DFT results

crystal; symmetry; functional; remark; heat of formation [eV/atom]
InAuNi2; P4/mmm, no. 123; SevenNet-l3i5 (machine-learned potential); -; -0.08
Ag2CaGe2; I4/mmm, no. 139; optB88-vdW; doubtful: it includes the strain energy of another functional's geometry; -0.31
CuLi3; Pmm2, no. 25; DFT-HSE06; -; 0.03
In3P2Sb; I-4m2, no. 119; r2SCAN+D3(BJ); doubtful: it includes the strain energy of another functional's geometry; -0.26
Ca2Ba2P2O; I4/mmm, no. 139; DFT-PBEsol; -; -1.72
HfCu2Ba2Se5; C2/m, no. 12; MACE-MPA-0 (machine-learned potential); -; -1.29
SnCuBaGe2; I4mm, no. 107; DFT-HSE06; -; -0.35
FeTa5; P4/mmm, no. 123; RPA@PBEsol; doubtful: it includes the strain energy of another functional's geometry; -0.04